Calculated properties

1. VTa2C (No. 194), lattice parameters set to Ta2AlC values: r2SCAN meta-GGA (remark: doubtful; without LO-TO splitting) highest-frequency Γ mode without LO–TO splitting 646 1/cm